Relaxed structures from a DFT study of Mo on Si's site at the Si core of the Frank partial of vacancy type in SiC (P63mc)

They can include metastable forms and reference structures, such as a clean host or a free molecule. Learned potentials proposed many of the starting structures, and made any amorphous part.

The defect in the dipole's cell (C360MoSi359, charge +1, net moment 1 μB), relaxed in r2SCAN:
720
Lattice="15.9459 -19.0004 0.0069 16.0182 19.0004 0.1043 0 0 12.3107" pbc="T T T"
Si 21.26 -10.887 0.045
C 15.932 -9.077 0.033
Si 19.469 -8.437 0.048
C 21.25 -8.995 0.053
Si 24.796 -8.043 0.066
C 14.195 -6.492 0.05
C 19.479 -6.546 0.069
Si 15.979 -5.933 0.066
Si 21.232 -5.868 0.071
C 16.032 -4.06 0.099
C 21.25 -3.998 0.088
C 10.711 -3.709 0.066
Si 17.794 -3.438 0.102
Si 12.55 -3.338 0.099
C 17.879 -1.562 0.138
Si 21.341 -0.92 0.113
C 8.989 2.863 0.119
C 19.469 3.433 0.128
Si 21.217 4.024 0.106
Si 16.024 4.061 0.142
C 10.686 5.603 0.115
Si 7.114 5.744 0.067
C 16.006 5.933 0.118
C 21.262 5.871 0.095
Si 12.454 6.374 0.116
Si 17.763 6.579 0.109
C 7.123 7.654 0.065
C 12.465 8.253 0.096
C 17.765 8.469 0.09
Si 10.656 8.679 0.087
Si 15.988 9.082 0.09
C 10.66 10.563 0.068
C 12.696 -1.512 0.179
Si 10.983 -0.871 0.231
Si 16.134 -0.934 0.15
C 16.129 0.932 0.181
C 21.179 0.906 0.176
Si 14.389 1.551 0.2
Si 19.477 1.565 0.156
C 14.29 3.41 0.156
Si 10.732 3.744 0.151
C 11.048 0.917 0.289
Si 9.226 1.022 0.396
Si 6.356 0.232 1.224
C 4.493 -0.356 1.349
C 8 -3.317 1.407
C 2.629 -2.9 1.45
Si 4.459 -2.304 1.422
Si 0.791 0.323 1.433
C 25.226 0.459 1.391
C 16.778 -16.754 1.477
C 18.612 -14.201 1.523
C 13.218 -14.049 1.51
Si 15.019 -13.494 1.52
Si 20.402 -13.519 1.549
C 15.033 -11.576 1.546
C 9.72 -11.115 1.524
Si 13.275 -10.834 1.542
C 7.942 -8.388 1.505
Si 11.51 -8.152 1.542
C 6.165 -5.672 1.48
Si 7.97 -5.223 1.465
Si 24.254 -1.094 1.498
C 30.896 -0.308 1.549
Si 27.14 0.534 1.533
C 6.348 2.286 1.48
Si 2.661 2.877 1.474
C 20.397 -11.588 1.575
Si 18.603 -10.998 1.563
C 18.596 -9.096 1.582
C 13.26 -8.939 1.559
C 23.922 -8.746 1.603
Si 16.826 -8.459 1.578
Si 22.115 -8.307 1.596
C 16.844 -6.568 1.602
C 22.117 -6.433 1.609
C 11.519 -6.269 1.558
Si 18.609 -5.938 1.61
Si 13.338 -5.835 1.591
Si 23.864 -5.712 1.602
C 18.651 -4.06 1.636
C 13.4 -3.985 1.634
C 23.845 -3.882 1.599
Si 15.182 -3.419 1.643
Si 20.399 -3.405 1.633
Si 9.818 -3.012 1.608
Si 25.504 -2.983 1.592
C 29.112 -2.935 1.576
Si 22.058 1.57 1.614
C 27.34 2.504 1.586
Si 29.168 3.017 1.593
Si 8.037 3.306 1.632
C 22.04 3.392 1.641
Si 23.856 3.744 1.611
C 8.026 5.217 1.618
C 23.918 5.612 1.61
Si 25.737 5.98 1.615
Si 9.773 6.095 1.645
Si 20.408 6.522 1.638
C 9.793 7.981 1.628
Si 7.978 8.372 1.606
C 15.12 8.425 1.633
C 20.413 8.399 1.623
Si 23.991 8.721 1.615
Si 13.326 8.941 1.631
Si 18.651 9.084 1.625
C 13.317 10.842 1.61
C 18.64 10.98 1.608
Si 11.509 11.296 1.604
Si 22.201 11.418 1.605
Si 16.857 11.636 1.606
C 11.496 13.216 1.593
C 16.841 13.557 1.588
Si 13.221 14.089 1.587
Si 18.64 14.176 1.58
Si 14.977 16.755 1.563
C 15.282 -1.554 1.688
C 20.505 -1.536 1.67
Si 13.552 -0.916 1.716
Si 18.734 -0.934 1.679
C 13.573 0.926 1.75
C 18.712 0.934 1.727
Si 16.959 1.567 1.72
C 11.679 3.32 1.702
C 16.892 3.442 1.685
Si 13.407 3.99 1.691
Si 18.63 4.069 1.669
C 13.369 5.841 1.659
C 18.636 5.939 1.651
Si 15.121 6.539 1.654
C 9.953 -1.181 1.798
Si 11.83 1.506 1.803
C 8.767 -0.07 2.043
C 7.284 -0.559 2.61
Si 7.182 -2.509 2.901
Si 3.567 0.306 2.921
C 14.034 -16.698 3.017
Si 15.869 -16.1 3.022
Si 8.844 -7.85 3.044
C 8.832 -5.951 3.021
Si 5.313 -4.945 3.011
C 5.347 -3.001 2.971
C 1.72 -0.324 2.961
C 3.584 2.238 3.003
Si 5.402 2.908 3.028
C 15.906 -14.176 3.053
Si 17.707 -13.558 3.066
Si 12.352 -13.327 3.052
C 17.711 -11.638 3.095
C 12.366 -11.405 3.075
Si 15.935 -10.974 3.089
Si 21.26 -10.886 3.122
Si 10.627 -10.579 3.064
C 15.932 -9.077 3.109
C 21.25 -8.994 3.13
C 10.595 -8.685 3.074
Si 14.174 -8.372 3.102
Si 19.471 -8.435 3.126
Si 24.796 -8.043 3.142
C 14.196 -6.492 3.127
C 19.483 -6.542 3.146
C 24.798 -6.165 3.141
Si 15.98 -5.932 3.143
Si 21.238 -5.864 3.149
Si 10.66 -5.574 3.096
Si 26.525 -5.277 3.137
C 10.711 -3.709 3.143
Si 23.008 -3.321 3.136
C 26.498 -3.328 3.131
Si 28.178 -2.327 3.112
C 23.206 -1.382 3.136
C 28.085 -0.282 3.065
Si 29.974 0.351 3.086
Si 26.466 3.244 3.128
C 5.379 4.872 3.081
Si 7.114 5.745 3.144
Si 23.073 6.328 3.149
C 7.123 7.654 3.143
C 10.66 10.564 3.145
C 21.303 10.85 3.146
C 15.972 10.984 3.149
Si 14.174 11.553 3.145
Si 19.537 11.591 3.144
C 14.147 13.494 3.129
C 19.528 13.51 3.123
Si 15.931 14.189 3.124
C 15.905 16.117 3.104
Si 17.731 16.752 3.091
C 16.034 -4.059 3.176
C 21.265 -3.985 3.167
Si 17.796 -3.437 3.18
Si 12.549 -3.338 3.177
C 17.882 -1.561 3.214
Si 16.136 -0.936 3.227
Si 21.372 -0.924 3.208
Mo 23.918 0.943 3.225
Si 19.582 1.584 3.243
C 8.988 2.863 3.196
C 24.6 2.985 3.153
C 14.295 3.41 3.234
C 19.491 3.434 3.215
Si 10.732 3.744 3.229
Si 21.236 4.017 3.204
Si 16.029 4.061 3.221
C 26.564 5.196 3.15
C 10.686 5.604 3.192
C 16.008 5.933 3.196
C 21.27 5.865 3.18
Si 12.454 6.375 3.194
Si 17.765 6.578 3.188
C 23.073 8.202 3.152
C 12.465 8.254 3.173
C 17.765 8.468 3.168
Si 10.656 8.68 3.164
Si 21.319 8.962 3.158
Si 15.988 9.081 3.168
C 12.694 -1.512 3.256
Si 10.982 -0.871 3.308
C 16.136 0.93 3.257
C 21.432 0.935 3.287
Si 14.394 1.551 3.277
C 11.046 0.917 3.366
Si 9.225 1.022 3.474
Si 6.355 0.232 4.302
C 4.493 -0.356 4.427
Si 7.97 -5.223 4.542
C 7.999 -3.317 4.485
C 2.629 -2.9 4.528
Si 4.459 -2.304 4.499
Si 0.795 0.324 4.512
C 16.78 -16.754 4.554
C 18.613 -14.2 4.6
C 13.22 -14.05 4.586
Si 15.022 -13.494 4.595
Si 20.402 -13.519 4.627
C 15.033 -11.575 4.622
C 9.723 -11.109 4.602
Si 18.603 -10.998 4.64
Si 13.275 -10.833 4.615
C 13.26 -8.939 4.633
C 7.942 -8.387 4.583
Si 11.51 -8.152 4.618
C 11.519 -6.269 4.635
C 6.165 -5.672 4.557
C 30.902 -0.308 4.631
C 25.431 0.377 4.567
Si 27.283 0.493 4.61
C 6.347 2.286 4.558
Si 2.663 2.878 4.551
Si 14.981 16.755 4.643
C 20.397 -11.587 4.652
C 18.596 -9.095 4.658
C 23.922 -8.745 4.68
Si 16.827 -8.459 4.654
Si 22.116 -8.307 4.674
C 16.845 -6.567 4.678
C 22.118 -6.432 4.687
Si 18.61 -5.937 4.688
Si 13.338 -5.835 4.667
Si 23.866 -5.715 4.682
C 18.654 -4.058 4.711
C 13.4 -3.985 4.711
C 23.849 -3.879 4.682
Si 15.182 -3.42 4.72
Si 20.402 -3.402 4.713
Si 9.818 -3.012 4.685
Si 25.527 -3.013 4.676
C 29.117 -2.936 4.656
C 20.512 -1.53 4.743
Si 24.236 -1.143 4.727
C 27.352 2.494 4.662
Si 29.181 3.017 4.663
Si 8.036 3.306 4.709
Si 23.856 3.798 4.67
C 8.026 5.217 4.695
C 23.919 5.644 4.688
C 13.369 5.842 4.736
C 18.639 5.937 4.729
Si 25.741 5.99 4.687
Si 9.773 6.095 4.722
Si 15.121 6.539 4.731
Si 20.41 6.521 4.72
C 9.793 7.981 4.706
Si 7.978 8.372 4.684
C 15.12 8.425 4.71
C 20.414 8.398 4.701
Si 23.991 8.724 4.692
Si 13.326 8.941 4.708
Si 18.652 9.084 4.702
C 13.317 10.842 4.688
C 18.64 10.98 4.686
Si 11.51 11.296 4.683
Si 22.201 11.419 4.683
Si 16.857 11.636 4.684
C 11.496 13.216 4.672
C 16.841 13.558 4.666
Si 13.223 14.087 4.666
Si 18.64 14.176 4.658
C 15.282 -1.554 4.762
Si 13.552 -0.917 4.792
Si 18.742 -0.934 4.75
C 13.573 0.925 4.823
C 18.756 0.935 4.781
Si 16.983 1.567 4.782
C 11.679 3.32 4.779
C 16.9 3.441 4.761
C 22.056 3.399 4.772
Si 13.408 3.99 4.767
Si 18.638 4.066 4.759
C 9.952 -1.181 4.876
Si 11.831 1.506 4.879
Si 22.136 1.586 4.933
C 8.766 -0.07 5.121
C 7.284 -0.559 5.688
C 5.347 -3.001 6.049
Si 7.182 -2.509 5.979
C 1.721 -0.324 6.041
Si 3.568 0.306 6
Si 24.613 1.266 5.976
C 14.039 -16.696 6.095
Si 15.873 -16.098 6.099
C 15.907 -14.174 6.129
Si 17.708 -13.557 6.142
Si 12.375 -13.305 6.13
Si 10.631 -10.573 6.142
Si 8.845 -7.849 6.121
C 8.832 -5.95 6.099
Si 5.313 -4.944 6.088
C 3.585 2.238 6.081
Si 5.402 2.908 6.106
C 17.712 -11.637 6.172
C 12.375 -11.392 6.153
Si 15.936 -10.973 6.166
Si 21.261 -10.886 6.2
C 15.932 -9.076 6.186
C 21.25 -8.995 6.207
C 10.596 -8.682 6.151
Si 14.174 -8.371 6.178
Si 19.47 -8.436 6.203
Si 24.796 -8.044 6.221
C 14.195 -6.491 6.203
C 19.48 -6.545 6.224
C 24.799 -6.167 6.22
Si 15.98 -5.932 6.22
Si 21.233 -5.869 6.229
Si 10.66 -5.573 6.173
Si 26.524 -5.277 6.221
C 21.254 -3.997 6.245
C 10.711 -3.709 6.22
Si 22.991 -3.331 6.234
C 26.499 -3.329 6.216
Si 28.183 -2.333 6.197
C 23.156 -1.432 6.232
C 28.112 -0.282 6.166
Si 29.988 0.352 6.179
C 24.682 3.083 6.2
Si 26.549 3.32 6.21
C 5.379 4.872 6.158
C 26.59 5.237 6.225
Si 7.114 5.745 6.222
Si 23.068 6.338 6.231
C 7.123 7.654 6.22
C 23.072 8.209 6.231
C 17.765 8.468 6.245
Si 10.656 8.679 6.242
Si 21.318 8.964 6.237
Si 15.988 9.082 6.245
C 10.66 10.564 6.223
C 21.302 10.852 6.224
C 15.972 10.984 6.227
Si 14.174 11.552 6.224
Si 19.537 11.592 6.221
C 14.148 13.494 6.208
C 19.528 13.51 6.201
Si 15.931 14.189 6.203
C 15.906 16.117 6.184
Si 17.732 16.752 6.17
C 16.034 -4.059 6.252
Si 17.796 -3.437 6.255
Si 12.549 -3.338 6.254
C 17.883 -1.56 6.283
C 12.694 -1.513 6.332
Si 16.137 -0.935 6.299
Si 21.367 -0.913 6.3
C 16.145 0.931 6.32
Si 14.398 1.551 6.346
C 8.988 2.863 6.274
C 14.295 3.41 6.309
C 19.486 3.43 6.304
Si 10.731 3.744 6.305
Si 21.23 4.021 6.311
Si 16.029 4.06 6.297
C 10.686 5.604 6.269
C 16.007 5.932 6.272
C 21.267 5.87 6.267
Si 12.453 6.374 6.27
Si 17.765 6.578 6.265
C 12.465 8.254 6.251
Si 10.982 -0.872 6.384
C 11.045 0.917 6.442
C 21.32 0.922 6.425
Si 19.557 1.565 6.354
Si 9.224 1.022 6.55
Si 6.356 0.232 7.38
C 4.493 -0.356 7.505
C 16.781 -16.753 7.633
C 6.165 -5.671 7.635
Si 7.971 -5.222 7.62
C 8 -3.316 7.563
C 2.629 -2.899 7.606
Si 4.459 -2.304 7.578
Si 0.797 0.324 7.594
C 25.271 0.45 7.572
C 6.347 2.286 7.636
Si 2.663 2.878 7.629
C 18.613 -14.2 7.678
C 13.228 -14.041 7.664
Si 15.027 -13.49 7.674
Si 20.402 -13.519 7.704
C 15.037 -11.572 7.7
C 20.397 -11.588 7.73
C 9.726 -11.101 7.679
Si 18.603 -10.998 7.718
Si 13.28 -10.826 7.695
C 18.595 -9.097 7.736
C 13.262 -8.934 7.711
Si 16.825 -8.46 7.732
C 7.943 -8.384 7.661
Si 11.51 -8.15 7.696
C 11.519 -6.268 7.712
Si 13.338 -5.835 7.745
C 29.116 -2.937 7.739
Si 24.233 -1.111 7.74
C 30.907 -0.307 7.716
Si 27.214 0.524 7.673
C 27.364 2.515 7.738
Si 29.189 3.024 7.745
C 16.841 13.558 7.744
Si 13.222 14.087 7.746
Si 18.639 14.177 7.736
Si 14.981 16.754 7.724
C 23.922 -8.747 7.758
Si 22.115 -8.309 7.752
C 16.843 -6.568 7.756
C 22.117 -6.437 7.764
Si 18.607 -5.939 7.766
Si 23.865 -5.718 7.763
C 18.647 -4.063 7.789
C 13.4 -3.985 7.788
C 23.848 -3.896 7.763
Si 15.182 -3.42 7.796
Si 20.394 -3.405 7.792
Si 9.819 -3.012 7.763
Si 25.501 -2.982 7.762
C 15.281 -1.554 7.836
C 20.491 -1.541 7.821
Si 18.73 -0.936 7.83
Si 8.037 3.306 7.787
C 16.89 3.441 7.84
C 22.084 3.368 7.84
Si 23.871 3.806 7.758
Si 13.406 3.99 7.843
Si 18.629 4.066 7.837
C 8.026 5.217 7.773
C 23.926 5.648 7.757
C 13.368 5.841 7.813
C 18.634 5.939 7.808
Si 25.749 6.003 7.769
Si 9.773 6.095 7.8
Si 15.12 6.539 7.807
Si 20.405 6.525 7.8
C 9.794 7.98 7.783
Si 7.979 8.371 7.762
C 15.12 8.425 7.787
C 20.412 8.402 7.779
Si 23.991 8.727 7.771
Si 13.326 8.941 7.786
Si 18.65 9.086 7.78
C 13.317 10.842 7.766
C 18.639 10.982 7.764
Si 11.509 11.295 7.761
Si 22.201 11.421 7.76
Si 16.856 11.637 7.762
C 11.496 13.215 7.751
Si 13.552 -0.916 7.867
C 13.573 0.926 7.894
C 18.703 0.93 7.869
Si 16.959 1.566 7.863
C 11.678 3.32 7.855
C 9.954 -1.181 7.954
Si 11.83 1.506 7.953
Si 22.178 1.528 8.027
C 8.768 -0.07 8.199
C 7.285 -0.559 8.765
Si 24.47 1.285 9.045
C 5.348 -3.001 9.127
Si 7.183 -2.509 9.057
C 1.721 -0.324 9.121
Si 3.568 0.306 9.079
C 14.037 -16.694 9.175
Si 15.871 -16.098 9.178
C 15.908 -14.174 9.208
Si 17.708 -13.557 9.221
Si 12.378 -13.299 9.208
C 12.379 -11.387 9.23
Si 15.937 -10.972 9.245
Si 10.633 -10.571 9.221
C 10.597 -8.68 9.23
Si 8.845 -7.849 9.2
C 8.832 -5.949 9.177
Si 5.314 -4.944 9.166
C 28.061 -0.274 9.23
C 3.584 2.238 9.16
Si 5.402 2.908 9.184
C 5.379 4.872 9.236
Si 17.731 16.752 9.249
C 17.713 -11.637 9.25
Si 21.26 -10.887 9.278
C 15.932 -9.076 9.264
C 21.249 -8.996 9.285
Si 14.174 -8.37 9.258
Si 19.469 -8.437 9.281
Si 24.797 -8.045 9.3
C 14.194 -6.491 9.282
C 19.479 -6.547 9.301
C 24.8 -6.172 9.299
Si 15.978 -5.933 9.298
Si 21.232 -5.87 9.305
Si 10.661 -5.573 9.252
Si 26.522 -5.272 9.298
C 16.03 -4.06 9.33
C 21.252 -4 9.321
C 10.712 -3.709 9.298
Si 17.79 -3.44 9.333
Si 12.551 -3.338 9.332
Si 22.988 -3.32 9.3
C 26.495 -3.34 9.294
Si 28.163 -2.334 9.272
C 23.149 -1.42 9.283
Si 29.966 0.355 9.25
C 24.693 3.1 9.273
Si 26.542 3.325 9.288
C 26.596 5.245 9.302
C 10.686 5.603 9.347
Si 7.114 5.744 9.3
C 16.004 5.933 9.349
C 21.267 5.861 9.336
Si 23.068 6.334 9.306
Si 12.454 6.374 9.348
Si 17.76 6.58 9.341
C 7.123 7.654 9.298
C 23.072 8.207 9.308
C 12.465 8.253 9.329
C 17.763 8.47 9.322
Si 10.657 8.678 9.32
Si 21.318 8.966 9.313
Si 15.987 9.082 9.323
C 10.661 10.562 9.301
C 21.303 10.853 9.301
C 15.972 10.984 9.304
Si 14.173 11.553 9.302
Si 19.537 11.592 9.299
C 14.147 13.494 9.287
C 19.529 13.51 9.279
Si 15.93 14.189 9.281
C 15.905 16.117 9.264
C 17.871 -1.565 9.362
C 12.697 -1.512 9.41
Si 16.129 -0.935 9.377
Si 21.352 -0.914 9.368
C 16.119 0.93 9.398
Si 14.384 1.551 9.424
Si 19.523 1.559 9.423
C 8.989 2.862 9.351
C 14.287 3.41 9.386
C 19.482 3.428 9.374
Si 10.732 3.744 9.383
Si 21.236 4.004 9.369
Si 16.02 4.061 9.373
Si 10.984 -0.871 9.462
C 11.049 0.917 9.52
C 21.253 0.915 9.49
Si 9.226 1.022 9.628
Si 6.356 0.232 10.457
C 8.001 -3.316 10.641
C 4.494 -0.356 10.583
C 25.241 0.468 10.626
C 16.777 -16.754 10.712
C 13.226 -14.042 10.742
C 7.942 -8.387 10.739
C 6.165 -5.671 10.713
Si 7.971 -5.223 10.698
C 2.63 -2.9 10.684
Si 4.459 -2.304 10.655
Si 0.788 0.324 10.67
Si 27.176 0.529 10.748
C 6.348 2.286 10.714
Si 2.661 2.877 10.708
C 18.612 -14.201 10.757
Si 15.025 -13.491 10.752
Si 20.402 -13.519 10.783
C 15.036 -11.572 10.779
C 20.397 -11.588 10.808
C 9.725 -11.102 10.756
Si 18.603 -10.998 10.796
Si 13.28 -10.826 10.774
C 18.595 -9.097 10.814
C 13.262 -8.934 10.79
C 23.922 -8.748 10.836
Si 16.825 -8.46 10.81
Si 22.115 -8.308 10.829
Si 11.51 -8.151 10.776
C 16.841 -6.569 10.834
C 22.116 -6.437 10.842
C 11.519 -6.268 10.791
Si 18.605 -5.94 10.843
Si 13.338 -5.835 10.824
Si 23.864 -5.714 10.836
C 23.843 -3.892 10.836
Si 9.819 -3.012 10.841
Si 25.496 -2.975 10.832
C 29.109 -2.933 10.814
Si 24.226 -1.098 10.788
C 30.888 -0.307 10.79
C 27.357 2.517 10.815
Si 29.181 3.023 10.823
Si 23.869 3.802 10.832
C 23.925 5.645 10.835
Si 25.748 6.001 10.846
Si 7.979 8.371 10.84
Si 23.991 8.723 10.849
C 13.317 10.841 10.844
C 18.639 10.981 10.841
Si 11.509 11.296 10.838
Si 22.201 11.42 10.838
Si 16.856 11.636 10.84
C 11.496 13.213 10.829
C 16.841 13.557 10.822
Si 13.219 14.089 10.823
Si 18.64 14.176 10.814
Si 14.973 16.755 10.8
C 18.643 -4.065 10.867
C 13.4 -3.985 10.867
Si 15.182 -3.419 10.876
Si 20.389 -3.41 10.864
C 15.283 -1.553 10.919
C 20.478 -1.55 10.893
Si 13.552 -0.916 10.948
Si 18.719 -0.937 10.904
C 18.659 0.927 10.936
Si 16.934 1.566 10.936
Si 8.037 3.305 10.865
C 11.678 3.32 10.934
C 16.882 3.442 10.913
C 22.078 3.367 10.905
Si 13.405 3.99 10.923
Si 18.621 4.069 10.902
C 8.026 5.217 10.851
C 13.368 5.841 10.892
C 18.631 5.941 10.881
Si 9.774 6.095 10.878
Si 15.12 6.539 10.886
Si 20.404 6.526 10.868
C 9.794 7.98 10.861
C 15.12 8.425 10.866
C 20.412 8.402 10.854
Si 13.326 8.941 10.864
Si 18.65 9.086 10.857
C 9.955 -1.18 11.031
C 13.573 0.926 10.979
Si 11.83 1.506 11.035
Si 22.146 1.521 11.048
C 8.769 -0.069 11.276
C 7.286 -0.559 11.843
Si 7.183 -2.509 12.135
Si 24.468 1.265 12.146
Si 5.314 -4.945 12.244
C 5.348 -3.001 12.204
C 1.719 -0.324 12.195
Si 3.567 0.306 12.155
C 3.584 2.238 12.237
C 14.028 -16.696 12.254
Si 15.865 -16.1 12.257
C 15.905 -14.175 12.287
Si 17.706 -13.558 12.3
Si 12.371 -13.305 12.286
C 17.711 -11.638 12.329
C 12.376 -11.392 12.307
Si 15.936 -10.973 12.324
Si 10.63 -10.577 12.301
C 10.596 -8.684 12.308
Si 14.174 -8.371 12.337
Si 8.845 -7.85 12.278
C 8.832 -5.95 12.255
Si 10.661 -5.573 12.33
Si 28.158 -2.326 12.348
C 23.137 -1.418 12.346
C 28.035 -0.272 12.311
Si 29.95 0.355 12.328
Si 5.402 2.908 12.262
C 5.379 4.871 12.314
C 15.904 16.117 12.338
Si 17.73 16.752 12.324
C 24.798 -6.168 12.376
Si 26.521 -5.272 12.371
Si 22.984 -3.316 12.366
C 26.492 -3.339 12.367
C 24.682 3.086 12.351
Si 26.529 3.315 12.365
C 26.59 5.237 12.38
Si 23.07 6.322 12.387
C 23.073 8.199 12.388
Si 21.319 8.961 12.391
C 21.303 10.85 12.379
C 15.972 10.984 12.382
Si 14.173 11.553 12.379
Si 19.537 11.59 12.377
C 14.147 13.494 12.362
C 19.529 13.509 12.357
Si 15.93 14.189 12.357
